First-principles data

formula; symmetry; system; theory; remark; IP [eV]
ordered HfS0.2Se1.8; Cm, No. 8; freestanding sheet, 2L; HSEsol; -; 6.2
Zr2N2O(010) slab; C2/m, No. 12; 8.5 Å thin film; HSE06 hybrid DFT; -; 5.2
CuSbTe(100) slab; Pnma, No. 62; 12.8 Å thin film; r2SCAN meta-GGA; -; 4.3
MgMn2O8; P-3m1, No. 164; freestanding sheet, 3L; rVV10; -; 8.5
magnesium carbodiimide(11-20) slab; P63/mmc, No. 194; 6.5 Å thin film; DFT (PBEsol); -; 5.5
strontium selenite(001) slab; P21/m, No. 11; 12.5 Å thin film; DFT (PBEsol); -; 5.6
BaBi2O6(010) slab; Fddd, No. 70; 6.1 Å thin film; optPBE-vdW; -; 6.4
ordered Mg0.5Zn0.5Se0.75Te0.25(010) slab; Cm, No. 8; 8.3 Å thin film; DFT-LDA; -; 6.0
InAl2N3(010) slab; Cc, No. 9; 4.9 Å thin film; r2SCAN+D3(BJ); -; 4.9
GaAl3P3As; -; (11-20) film, about 10 Å thick (on the ordered crystal's own axes), with Sb for the outermost As; DFT-LDA; -; 5.6
NaTl2CrCl6; P-3m1; (10-10) surface, 17.9 Å film; HSE06 hybrid DFT; -; 7.4
In2Ga2P3As; P3m1; (11-20) surface, 4.0 Å film; r2SCAN meta-GGA; -; 5.8
CaPb2Te3; -; thin film exposing the (010) face, ~10 Å thick; HISS; -; 4.9
wurtzite-stannite Ag2ZnGeS4(010) slab; -; 13.9 Å thin film; vdW-DF2; -; 5.5
PoGa2Se4; I4/m; (100) surface, 11.3 Å film; HSE06 hybrid DFT; -; 6.2
cubic tin monotelluride(11-20) slab; -; 13.3 Å thin film; vdW-DF2; -; 4.7
yttrium zirconate(010) slab; C2/m, No. 12; 4.7 Å thin film; HSE12; -; 6.4
Hf2PtSe4Te2; -; freestanding sheet; HSE06 hybrid DFT; doubtful; 5.2
Mg2MnCl6; C2/m, No. 12; freestanding sheet, 1-layer slab; r2SCAN meta-GGA; -; 6.9
WMoS2Se2; C2/m; sheet, 3 layers; HSEsol; doubtful; 5.1
thallous triiodide(001) slab; Pnma, No. 62; 14.4 Å thin film; DFT (PBEsol); -; 6.1
RbCl2(100) slab; I4/mmm, No. 139; 4.5 Å thin film; r2SCAN+SOC; -; 6.5
SrMn2F6(10-11) slab; P-31m, No. 162; 14.0 Å thin film; HISS; -; 7.3
PdTeI2; -; freestanding sheet; TASK; -; 6.0